Compound & Symmetry & System & Theory & Result \\
\hline
MnP-type MoAs & Pnma & +2.25% shear strain between [001] and [010] & SevenNet-l3i5 (machine-learned potential) & strain energy 1.065 meV per atom; σ$_{shear}$ 0.931 GPa \\
RuPdNi2B2 & Fmm2 & -0.8% biaxial strain in the (010) plane & GGA-PBEsol & strain energy 1.740 meV per atom; mean in-plane normal stress in the tension-positive convention -3.580 GPa \\
UO2Br & Cmcm & +2.4% uniaxial strain along [100] & MACE-MPA-0+D3(BJ) (machine-learned potential) & strain energy 11.67 meV per atom; σ (uniaxial, tension positive) 7.446 GPa \\
cobalt boride (CoB) & Pnma & [100]–[010] shear strain: +4.5% & GGA-PBEsol & strain energy 8.542 meV per atom; σ$_{shear}$ 8.103 GPa \\